formula & system & method & computed energy band gap [eV] \\
\hline
NiAs-type TiS & under biaxial strain of -2.4% in the (10$\bar{1}$0) plane, other dimensions fixed & HISS & 0.00 \\